Task: estimate the RPBE on r2SCAN+rVV10 geometries result for one Ir atom on free-standing monolayer GaSe with one Se vacancy in the upper face (remark: not checked against measurements; assumes that the spin changes freely; leaving the opening costs more).
Answer: through-plane migration barrier across the sheet from the deepest site 5.63 eV

Q: What does r2SCAN+rVV10 give for the band of the N-C stretch of CH3 bonded to N (the 3rd highest in wavenumber of 3 such; 2 modes per cell) at the reacting site after the step N-H* + Hf(NEtMe)4 → N-Hf(NEtMe)3* + HNEtMe on NH2/NH-terminated β-Si3N4(0001) (6.0 NH2 nm⁻², 6.0 NH nm⁻²) (1.5 nm² supercell) (remark: the product may have lower forms)?
A: The mean bond length ⟨r⟩ of the stretching bonds is 1.457 Å, the Cartesian force constant of the bonded pair projected onto the bond axis is 18.8 eV/Å² and the weight of the assigned motion in the band is 27 %.

Task: estimate the detailed balance with unit sticking on r2SCAN+rVV10//rev-vdW-DF2 result for adsorbed Ti(C6H6)2 on the Al-terminated γ-TiAl(110) surface (remark: the same calculation in rev-vdW-DF2 missed its lab check on binding energies; the slab's lower magnetic state isn't used).
Answer: lg(k_des/s⁻¹) at T = 200 °C 9.4, lg(k_des/s⁻¹) at T = 300 °C 10.6 and lg(k_des/s⁻¹) at T = 400 °C 11.4

Task: estimate the DFT-PBEsol result for the Σ21 (111) twist grain boundary in fluorite CoSi2 (remark: not checked against measurements; may include another fault beside the boundary; a lower structure may exist).
Answer: grain boundary energy per unit area 1.012 J m-2